Calculated properties

- CF2/In0.5Ga0.5As(110) adsorption system with a bare substrate, intact molecule, surface coverage 0.69 nm^-2: HSE06-D3//r2SCAN+rVV10 (remark: the same calculation in r2SCAN+rVV10 missed its lab check; the alloy is an ordered stand-in; a bond of the surface opens) adsorption energy, defined as E(adsorbate/surface) − E(surface) − E(free adsorbate) -1.39 eV
- MeOH adsorbed on hydroxylated anatase TiO2(001), with 4.7 terminal OH per nm², intact molecule, surface coverage 0.78 nm^-2: rev-vdW-DF2//r2SCAN+rVV10 (remark: not checked against measurements; the real surface's reconstruction is left out) adsorption energy, defined as E(adsorbate/surface) − E(surface) − E(free adsorbate) -0.82 eV
- AlCl3 adsorbed on bare tetragonal SrTiO3(001), TiO2-ended, coverage 0.83 per nm², intact: RPBE-D3//r2SCAN+rVV10 (remark: not checked against measurements; partly dissociated, with a bond stretched by over 18%; the real surface's reconstruction is left out; counts from the monomer, though the vapour can be largely dimers) adsorption energy, defined as E(adsorbate/surface) − E(surface) − E(free adsorbate) -3.31 eV
- NH3 on the (101) surface of α-cristobalite SiO2 carrying 4.9 NH2 groups per nm², intact molecule, surface coverage 0.61 nm^-2: RPBE-D3//r2SCAN+rVV10 (remark: not checked against measurements; the surface is metastable, as it has a lower form) adsorption energy, defined as E(adsorbate/surface) − E(surface) − E(free adsorbate) -0.41 eV
- Mo(CH2CHCH2)Cp(CO)2 adsorbed on Mo(111): rev-vdW-DF2 (remark: this method missed its lab check; some starts fell apart, so it may be short-lived) energy of adsorption (negative = exothermic) -3.90 eV, formation energy relative to Mo(s), CH4(g), H2O(g) and H2(g) 8.60 eV
- AlH2(acac) adsorbed on Al/Rh-terminated RhAl(110), acac: acetylacetonate: optB88-vdW//rev-vdW-DF2 (remark: the same calculation in rev-vdW-DF2 missed its lab check) energy of adsorption (negative = exothermic) -3.07 eV, formation energy relative to Al(s), CH4(g), H2O(g) and H2(g) 0.82 eV
- CF adsorbed on OH-terminated amorphous Al2O3 (7.2 OH nm⁻²), intact molecule, surface coverage 0.90 nm^-2: rev-vdW-DF2//r2SCAN+rVV10 (remark: not checked against measurements; one small patch, and a learned potential made the glass; the surface is metastable, as it has a lower form; at best metastable, as a reacted form is lower in r2SCAN+rVV10; a bond of the surface opens) adsorption energy, defined as E(adsorbate/surface) − E(surface) − E(free adsorbate) -1.61 eV
- atomic O adsorbed on amorphous Si3N4 with 4.3 F and 4.3 NH per nm², coverage of 0.86 × 10¹⁴ cm⁻²: RPBE-D3//r2SCAN+rVV10 (remark: not checked against measurements; one small patch, and a learned potential made the glass; the surface is metastable, as it has a lower form; a bond of the surface opens) adsorption energy, defined as E(adsorbate/surface) − E(surface) − E(free adsorbate) -5.23 eV, adsorption energy referenced to half a gas-phase O2 molecule -2.33 eV
- acetylacetone (enol) adsorbed on amorphous Si2N2O with 1.7 NH2, 3.4 OH and 3.4 NH per nm², intact molecule, surface coverage 0.85 nm^-2: RPBE-D3//r2SCAN+rVV10 (remark: not checked against measurements; one small patch, and a learned potential made the glass; the surface is metastable, as it has a lower form) adsorption energy, defined as E(adsorbate/surface) − E(surface) − E(free adsorbate) -0.75 eV
- CHF3 adsorbed on hydroxylated rutile SnO2(110), with 4.7 terminal OH and 4.7 bridging OH per nm², intact molecule, surface coverage 0.78 nm^-2: rev-vdW-DF2//r2SCAN+rVV10 (remark: not checked against measurements; depends on the slab's thickness) adsorption energy, defined as E(adsorbate/surface) − E(surface) − E(free adsorbate) -0.26 eV
- Ru(C2H5)Cp(CO)2 adsorbed on Ru(0001) precovered with 5.0 C2H5 per nm², in-plane cell area 1.59 nm²: RPBE//rev-vdW-DF2 (remark: the same calculation in rev-vdW-DF2 missed its lab check on clean surfaces; the layer rearranges into a higher form than its reference, and a lower one may exist; the search may have missed a lower arrangement of the layer) energy of adsorption (negative = exothermic) 2.69 eV
- cyclo[CH(SiH3)CHCHCHCH](ads) on Si-terminated MoSi2(10-11) (hexagonal phase): RPBE//rev-vdW-DF2 (remark: the same calculation in rev-vdW-DF2 missed its lab check) energy of adsorption (negative = exothermic) -0.21 eV, ΔE_form with SiH4, CH4 and H2 gases as the energy reference 6.46 eV